Computed values

solute P atom at the [11̄0] symmetric tilt CSL boundary Σ27(115) in fcc Cu, A = 1.00 nm² per solute / DFT (r2SCAN) (remark: not checked against measurements) / FS segregation energy with the solute staying at the site exposed by cleavage, substitutional site in bulk Cu as zero (negative = bound): -0.97 eV